Cd4MgZnN4 (space group P4/nmm, no. 129), SL with (m, n) = (2, 2)
functional: SevenNet-l3i5 (machine-learned potential)
volume: 15 Å³ per atom

WS2, ultrathin sheet
functional: DFT (LDA)
formation energy: -1.0 eV per atom